formula, case, method, remark, "final-state energy with the by-product desorbed, referenced to the isolated reactants [eV]", "ΔE (separated reactants → adsorbed products, before desorption) [eV]", desorption energy of the gas-phase product [eV]
"SiO2 (amorphous, OH coverage 4.1 nm⁻²)", "reaction O-H* + Zr(NMe2)4 → O-Zr(NMe2)3* + HNMe2 (first ligand exchange), 1.45 nm² supercell", HSE06-D3(BJ)//r2SCAN+rVV10 with a ωB97M-V cluster correction, not checked against measurements; one patch of a glass that a learned potential made; other bonds change too, -1.80, -2.71, 0.91